When the recoil ejection of H from the surface of Si(100)-(2×1), with one OH and one H on each dimer, and every OH on the same side of the row (kick along the outward normal to the H atom, which has 1 H-Si bond to the surface and lies 0.64 Å below the highest atom, 1.18 nm² cell at 0 K, one trajectory after a recoil of 3.692 eV) is calculated with r2SCAN molecular dynamics, the sphere-integrated magnetic moment on the H after 2.14 fs is 0.00 Bohr magnetons, the sphere-integrated magnetic moment on the H after 4.92 fs is 0.00 Bohr magnetons, the sphere-integrated magnetic moment on the H after 9.04 fs is 0.32 Bohr magnetons and the sphere-integrated magnetic moment on the H after 14.85 fs is 0.35 Bohr magnetons.